Computed values

ZrO2:Ti (Pca2₁, Ti on 6.25% of cation sites), clamped to the polar phase's (001) plane at +1% biaxial strain, in its own lowest orientation, one quasi-random Zr30Ti2O64 cell by r2SCAN+rVV10 -> mean Bader charge of Ti 2.35 e, mean Bader charge of Zr 2.69 e, mean Bader charge of O -1.33 e
HfO2:Ti (Pca2₁, Ti on 6.25% of cation sites), clamped to the polar phase's (001) plane at -2% biaxial strain, in its own lowest orientation, one quasi-random Hf30Ti2O64 cell by r2SCAN+rVV10 -> mean Bader charge of Ti 2.36 e, mean Bader charge of Hf 2.73 e, mean Bader charge of O -1.35 e